Simulation summary

initially bare monoclinic HfO2(-111), after adding 10.7 HF per nm², one impact of a neutral 25 eV Ar atom, incident along the normal, aimed at a point 0.1 Å from the highest Hf atom, on a line that passes 1.08 Å from F 1.5 Å above the top and 1.79 Å from F 0.9 Å above the top, slab at 0 K, depths below the host's highest atom, negative above it / r2SCAN molecular dynamics (remark: the total energy wasn't well conserved; one trajectory, not a mean) / projectile kinetic energy Ek at time 1.2 fs: 25.01 eV / projectile kinetic energy Ek at time 7.1 fs: 24.90 eV / projectile kinetic energy Ek at time 13 fs: 23.65 eV / projectile kinetic energy Ek at time 19.1 fs: 18.23 eV / projectile kinetic energy Ek at time 27.3 fs: 10.30 eV / projectile kinetic energy Ek at time 34.1 fs: 2.05 eV
adsorbate-free W(100), one impact of a neutral 15 eV He atom, incident along the normal, on a line that passes 1.86 Å from W at the top and 1.91 Å from W at the top, slab at 0 K, depths below the host's highest atom, negative above it / r2SCAN molecular dynamics (remark: one trajectory, not a mean) / projectile kinetic energy Ek at time 0.5 fs: 14.94 eV / projectile kinetic energy Ek at time 2.9 fs: 14.78 eV / projectile kinetic energy Ek at time 5.4 fs: 14.40 eV / projectile kinetic energy Ek at time 7.8 fs: 13.62 eV / projectile kinetic energy Ek at time 10.4 fs: 12.08 eV / projectile kinetic energy Ek at time 13.2 fs: 9.63 eV